PBEsol on HSE06 geometries run on monoclinic ZrO2 (P2_1/c), Tc on the Zr site, charge 0, spin 3/2, about C1 symmetry, nucleus: Zr with 7 O at 2.05 to 2.26 Å, 3.19 Å from the atom with the most spin (remark: hardly checked against measurements for such a metal; the isotropic part lacks core polarization) finished: ⁹¹Zr anisotropic hyperfine coupling constant b (A∥ = a + 2b) = -0.70 MHz